TaOsIr2 (#123); r²SCAN; volume per atom: 14.8 A^3/atom
Ti4NbN5 (#139); r²SCAN; volume per atom: 9.8 A^3/atom